LAK on r²SCAN geometries predicts that an O atom (bonded to 3 In; 3.24 Å from the defect) at interstitial H (charge +1; as a hydroxyl; nearest metals In at 2.6 Å, In at 2.6 Å, In at 2.8 Å, Ga at 3.3 Å and In at 3.3 Å) in amorphous InGaZnO4 (remark: such values missed their lab check; a learned potential made the glass) has a C_Q (e²qQ/h) of ¹⁷O of 4.31 MHz.